Simulation summary

| formula | symmetry | system | functional | remark | result |
|---|---|---|---|---|---|
| TiTaW2Mo4 | R-3m | - | PET-OMat-S (machine-learned potential) | - | G_VRH 83.67 GPa; Young's modulus (Voigt–Reuss–Hill average) 224.6 GPa; second-order elastic constant C11 346.3 GPa; second-order elastic constant C12 179.1 GPa; second-order elastic constant C13 186.5 GPa; second-order elastic constant C33 340.7 GPa |
| HfCuAl5 | P4/mmm | neutral antisite Cu on the Hf sublattice (Cu_{Hf}), 28-atom host supercell | HISS | - | N(E) within ~0.4 eV of E_F 0.297 states/eV per atom |
| Pd3Ni2 | C2/c | (001) surface, 8.6 Å film | r2SCAN | - | N(E) within ~0.2 eV of E_F 0.838 states/eV per atom; degree of spin polarisation around E_F -72.35 %; highest spin magnetic moment among all atomic sites 1.176 μB |
| Zr4Ta2C5 | C2/m | - | r2SCAN | - | θ_D from the mean sound velocity 586.4 K |
| YCu3Al2 | Cmmm | La substituting for Y, 1 in 6 | r2SCAN | - | N(E) within ~0.4 eV of E_F 0.385 states/eV per atom |
| SrAgSi | P63/mmc | Ba dopant on a Sr site (Ba_{Sr}), 1 out of 8 | optB88-vdW | doubtful: it includes the strain energy of another functional's geometry | ΔE_sub 0.1 eV |
| YScRhPt | P4mm | - | HSE06 | doubtful | N(E) within ~0.2 eV of E_F 0.475 states/eV per atom; avg. Fermi velocity v_F 6.196 10⁵ m/s |
| CoPS (110) surface | P21/c | 11.3 Å thin film | HSE06 | doubtful: it includes the strain energy of another functional's geometry | specific surface energy 2.0 J/m^2 |
| Ti6CrMn2Ir3 | Cmmm | - | r2SCAN | - | average volume per atom 14 Å3/atom |
| Ca2Au6Sb (10-10) surface | P-3m1 | 16.5 Å thin film | r2SCAN+rVV10 | - | WF 3.9 eV |
| CuCd2GaTe4 | I-42m | Al dopant on a Cd site (Al_{Cd}), 1 out of 8 | PET-MAD-S 1.6 (machine-learned potential) | - | ΔE_sub 0.2 eV |
| Yb2SnGe2 | P4/mbm | Si dopant on a Ge site (Si_{Ge}), 1 out of 12 | HSE06 | doubtful: it includes the strain energy of another functional's geometry | ΔE_sub 0.3 eV |